InGaS2 (R3m) | PBE+D3 (remark: doubtful: it includes the strain energy of another functional's geometry) | formation energy: -0.6 eV/atom
magnesium metagermanate (R32) | SevenNet-0 (machine-learned potential) | formation energy: -2.1 eV/atom; vs experimental value: MgGeO3 (phase not stated): formation enthalpy -1208.3 kJ/mol, or -2.5046 eV/atom (298 K)
Ga2AsSb (P3m1) | r²SCAN+rVV10 (remark: doubtful: it includes the strain energy of another functional's geometry) | formation energy: -0.3 eV/atom
Fe2PtPd (Pmmm) | revPBE (remark: doubtful: it includes the strain energy of another functional's geometry) | formation energy: -0.1 eV/atom